First-principles data

| Formula | Case | Theory | Remark | Result |
|---|---|---|---|---|
| Ga vacancy near the interface of SiO$_{2}$ on the polar faces of GaN | interface 1: Ga-polar GaN(0001) against SiO$_{2}$, site 5.9 Å into GaN with 4 N neighbours | DFT-r2SCAN | one site in one model; the same calculation in HSE06 missed its lab check | ε(0/-1) − E$_{VBM}$, GaN 0.87 eV |
| missing N atom near the interface of a Si$_{3}$N$_{4}$ film on GaN(1-100) | distance to interface 2 = 2.5 Å, in a-Si$_{3}$N$_{4}$, Si coordination number 3 | DFT-r2SCAN | one site in one model; one charge is only metastable; the glass itself may hold the carrier; the same calculation in HSE06 missed its lab check | ε(+2/+1) − E$_{VBM}$, GaN 0.24 eV |
| missing nitrogen atom with 2 added hydrogen atoms near the GaN(0001)/Al$_{2}$O$_{3}$ interface | N-face GaN(000-1)/Al$_{2}$O$_{3}$, interface no. 2, 6.2 Å on the GaN side | DFT-HSE06 | one site in one model; one charge is only metastable; this method missed its lab check | ε(+1/0) − E$_{VBM}$, GaN 3.35 eV |
| missing O atom near the interface of a HfO$_{2}$ film on GaN(0001) | HfO$_{2}$/GaN interface #1 (Ga-polar, (0001)), 3.3 Å on the amorphous HfO$_{2}$ side, bonded to 4 Hf | DFT-r2SCAN | one site in one model; one charge is only metastable; the glass itself may hold the carrier; not converged with the cell's size; the same calculation in HSE06 missed its lab check | ε(0/-1) − E$_{VBM}$, GaN 3.30 eV; ε(-1/-2) − E$_{VBM}$, GaN 2.90 eV |